| Formula | Space group | Theory | Formation energy [eV per atom] |
|---|---|---|---|
| Heusler AlNi2Sc | - | r²SCAN | -0.62 |
| In3AsSe6 | P-1 | r²SCAN+rVV10 | -0.51 |
| double perovskite strontium zinc tungstate | P2_1/c | PBE0 | -2.52 |
| MgSi4C4O | R3m | r²SCAN+rVV10 | -0.82 |
| Al5As3S3 | Pc | r²SCAN+rVV10 | -0.88 |
| Ag16Cu8SbO32P7 | P1 | r²SCAN | -1.17 |
| Pt2HfMgSb2 | P-4m2 | r²SCAN+rVV10 | -0.93 |
| V3YO6 | C2/m | r²SCANh | -3.06 |
| GeSi3C4 | I-42m | r²SCAN | -0.13 |
| La2RbTe3 | P-3m1 | r²SCAN | -1.78 |
| ZrMo2C3 | P63/mmc | DFT-LDA | -0.44 |
| V2HfMg2O6 | Pnma | r²SCAN+U | -2.88 |